Simulation summary

Cu₃Ta in P4/nmm was studied in r²SCAN, where its crystal density equals 11.69 g cm⁻³, its decomposition energy ΔEd (compound minus competing phases) equals 48 meV per atom, its cohesive energy equals 4.86 eV atom⁻¹ and its DOS at EF equals 0.42 per eV per atom.

Within r²SCAN+rVV10, CsInRbSb₂ in Pnma is found to have a crystal density of 4.55 g cm⁻³ and a cohesive energy of 2.53 eV atom⁻¹.

Al₂GeMgN₄ in Pmn2₁ was studied in r²SCAN, where its crystal density equals 3.89 g cm⁻³, its decomposition energy ΔEd (compound minus competing phases) equals 5 meV per atom and its cohesive energy equals 5.17 eV atom⁻¹.

B₃BeTh in P4/mbm was studied in GGA-PBEsol, where its crystal density equals 7.73 g cm⁻³, its decomposition energy ΔEd (compound minus competing phases) equals 64 meV per atom and its DOS at EF equals 0.19 per eV per atom.

Within r²SCAN, IrLiO₆Tl₂ in P2₁/c is found to have a crystal density of 9.82 g cm⁻³, a decomposition energy ΔEd (compound minus competing phases) of 30 meV per atom, a cohesive energy of 4.01 eV atom⁻¹ and a DOS at EF of 0.07 per eV per atom.

Within r²SCAN, Co₂GaGe₂ in P3̄m1 is found to have a crystal density of 8.23 g cm⁻³, a decomposition energy ΔEd (compound minus competing phases) of 50 meV per atom, a cohesive energy of 4.08 eV atom⁻¹ and a DOS at EF of 0.30 per eV per atom.

Within r²SCAN, BaHMn₂NTe₂ in Imm2 is found to have a crystal density of 4.86 g cm⁻³, a decomposition energy ΔEd (compound minus competing phases) of 128 meV per atom and a cohesive energy of 3.74 eV atom⁻¹.

Measurements on CTa (Fm-3m) find a density of 14.3 g/cm³ (face-centred cubic) and a cohesive energy of 8.49 eV per atom (NaCl type). Within r²SCAN+rVV10, rock-salt CTa is found to have a crystal density of 14.50 g cm⁻³, a decomposition energy ΔEd (compound minus competing phases) of -39 meV per atom, a cohesive energy of 8.75 eV atom⁻¹ and a DOS at EF of 0.30 per eV per atom.

Ga₂La in P6/mmm was studied in r²SCAN, where its crystal density equals 6.45 g cm⁻³, its decomposition energy ΔEd (compound minus competing phases) equals -74 meV per atom, its cohesive energy equals 4.02 eV atom⁻¹ and its DOS at EF equals 0.45 per eV per atom.

Within r²SCAN+rVV10, CdSb₂Si in P4̄m2 is found to have a crystal density of 5.30 g cm⁻³, a cohesive energy of 2.82 eV atom⁻¹ and a DOS at EF of 0.095 per eV per atom.

Ba₄CdPt₅ in C2/m was studied in r²SCAN, where its crystal density equals 10.36 g cm⁻³, its decomposition energy ΔEd (compound minus competing phases) equals 44 meV per atom, its cohesive energy equals 4.55 eV atom⁻¹ and its DOS at EF equals 0.21 per eV per atom.

Experiment gives O2Pt (P-3m1) a density of 10.2 g/cm³. O₂Pt in R3̄m was studied in optB86b-vdW, where its crystal density equals 10.29 g cm⁻³.

NdRhSe₃ in P2₁/m was studied in r²SCAN, where its crystal density equals 7.12 g cm⁻³ and its decomposition energy ΔEd (compound minus competing phases) equals 117 meV per atom.

Within r²SCAN+rVV10, CuScTe₂ in P3̄m1 (non-spin-polarized) is found to have a crystal density of 6.46 g cm⁻³ and a cohesive energy of 4.19 eV atom⁻¹.

Ge₃S₂Se in P3m1 was studied in r²SCAN, where its crystal density equals 4.48 g cm⁻³, its decomposition energy ΔEd (compound minus competing phases) equals 112 meV per atom and its cohesive energy equals 3.51 eV atom⁻¹.

Ge5SeS4 in R3m was studied in r²SCAN, where its crystal density equals 4.28 g cm⁻³, its decomposition energy ΔEd (compound minus competing phases) equals 119 meV per atom and its cohesive energy equals 3.54 eV atom⁻¹.

Within r²SCAN, HOTm in R3̄m is found to have a crystal density of 8.69 g cm⁻³ and a decomposition energy ΔEd (compound minus competing phases) of 17 meV per atom.

When Ni3Si2 (orthorhombic, Cmc21) is measured, the density is 6.75 g/cm³. Within r²SCAN, Ni₃Si₂ in P3̄m1 is found to have a crystal density of 6.55 g cm⁻³, a cohesive energy of 5.03 eV atom⁻¹ and a DOS at EF of 0.599 per eV per atom.

Within r²SCAN, CdKMgPrS₄ in P3m1 is found to have a crystal density of 3.51 g cm⁻³ and a decomposition energy ΔEd (compound minus competing phases) of 58 meV per atom.

Measurements on TaSe2 (R-3m) find a density of 8.593 g/cm³ (CdCl2 type, powder, X-ray density). TaSe2 in R-3m was studied in optB86b-vdW, where its crystal density equals 7.89 g cm⁻³ and its DOS at EF equals 0.53 per eV per atom.

Within r²SCAN, Be2W3O8 in P63mc is found to have a crystal density of 8.62 g cm⁻³, a decomposition energy ΔEd (compound minus competing phases) of 105 meV per atom and a cohesive energy of 6.44 eV atom⁻¹.

Within r²SCAN+U, NiV2O6 in C2/c is found to have a crystal density of 3.61 g cm⁻³ and a decomposition energy ΔEd (compound minus competing phases) of 1 meV per atom.

Experimentally, CaO2 (I4/mmm) has a density of 3.23 g/cm³. Within r²SCAN+rVV10, CaO2 in Pa-3 is found to have a crystal density of 3.05 g cm⁻³, a decomposition energy ΔEd (compound minus competing phases) of 76 meV per atom and a cohesive energy of 4.79 eV atom⁻¹.

Within r²SCAN, Al₅Cu₅Zn₂ in R3̄m is found to have a crystal density of 5.72 g cm⁻³, a decomposition energy ΔEd (compound minus competing phases) of 34 meV per atom, a cohesive energy of 3.54 eV atom⁻¹ and a DOS at EF of 0.25 per eV per atom.

Cu₂₆OTe₂₀ in Pm was studied in r²SCAN, where its crystal density equals 7.22 g cm⁻³, its decomposition energy ΔEd (compound minus competing phases) equals 43 meV per atom, its cohesive energy equals 3.25 eV atom⁻¹ and its DOS at EF equals 0.42 per eV per atom.

GaSeSi₂ in P3̄m1 was studied in r²SCAN+rVV10, where its crystal density equals 3.79 g cm⁻³, its decomposition energy ΔEd (compound minus competing phases) equals 4 meV per atom and its cohesive energy equals 4.18 eV atom⁻¹.

As measured, AlO3Sc (perovskite, Pnma) has a density of 4.28 g/cm³. Within r²SCAN, AlO₃Sc in P6̄m2 is found to have a crystal density of 3.84 g cm⁻³, a decomposition energy ΔEd (compound minus competing phases) of 54 meV per atom and a cohesive energy of 6.76 eV atom⁻¹.

Within r²SCAN, La3Ga5O12 in Ia-3d is found to have a crystal density of 6.26 g cm⁻³, a decomposition energy ΔEd (compound minus competing phases) of -1 meV per atom and a cohesive energy of 5.75 eV atom⁻¹.

Within r²SCAN, CuRa in P6₃/mmc is found to have a crystal density of 6.30 g cm⁻³, a cohesive energy of 2.65 eV atom⁻¹ and a DOS at EF of 0.427 per eV per atom.

Within GGA-PBEsol, C₂CuLa in Amm2 is found to have a crystal density of 6.70 g cm⁻³, a decomposition energy ΔEd (compound minus competing phases) of 167 meV per atom and a DOS at EF of 0.25 per eV per atom.

CaNNi in P4₂/mmc was studied in r²SCAN, where its crystal density equals 4.28 g cm⁻³ and its cohesive energy equals 4.60 eV atom⁻¹.

Within r²SCAN+rVV10, CoNa₉O₁₈Si₆ in R3̄ is found to have a crystal density of 3.16 g cm⁻³, a decomposition energy ΔEd (compound minus competing phases) of 44 meV per atom and a cohesive energy of 5.33 eV atom⁻¹.